Q: What does HSE06 give for Rh on the Zn site in ZnO (charge +1, spin 1, about C3v symmetry, nucleus: Zn with 4 O at 1.94 to 2.01 Å, 2.99 Å from the atom with the most spin, mean of 3 alike)?
A: The ⁶⁷Zn quadrupolar coupling constant C_Q is 20.7 MHz, the η is 0.03, the atomic spin population (Voronoi partitioning) is -0.001 electrons, the atomic s spin population ρ_s (PAW sphere) is -0.001 electrons, the l = 1 component of the spin population in the atom's PAW sphere is -0.001 electrons and the d-orbital spin population in the atom's PAW sphere is 0.001 electrons.